wurtzite gallium(III) nitride, W at an interstitial site (W(i)), charge +2, spin 1, about Cs symmetry, nucleus: W with 4 N at 1.96 to 2.54 Å and 1 Ga at 2.38 Å, part of the defect and with the most spin | HSE06 (remark: transition-metal guests' couplings missed their lab check; much of the isotropic part may be the PAW potential's error; the PAW potential made test molecules' isotropic parts too large; the orbital term is left out, and may be large; the isotropic part lacks core polarization; in a test radical the isotropic part was over 25% off the all-electron value) | A_iso(¹⁸³W) 139 MHz
monoclinic InGaZnO4 (indium gallium zinc oxide) (P2/m, monoclinic), W–N complex (W(In)–N(O)), Ga and Zn ordered in rows, charge +1, spin 1/2, on the In site with 6 O at a mean 2.19 Å and the O site with 1 Ga and 3 In at a mean 2.15 Å, about Cs symmetry, nucleus: W with 1 N at 1.80 Å and 5 O at 2.02 to 2.33 Å, part of the defect and with the most spin | PBEsol on HSE06 geometries (remark: transition-metal guests' couplings missed their lab check; sensitive to the k-mesh; much of the isotropic part may be the PAW potential's error; the PAW potential made test molecules' isotropic parts too large; rough, as it's sensitive to the k-mesh; the orbital term is left out, and may be large; the isotropic part lacks core polarization) | A_iso(¹⁸³W) 21.3 MHz